First-principles data

formula  space group  method  min. Ge–1NN distance [Å]  longest Ge–neighbour distance in the first coordination sphere [Å]
Cu2HgGeTe2SSe  Cm  r2SCAN meta-GGA  2.289  2.602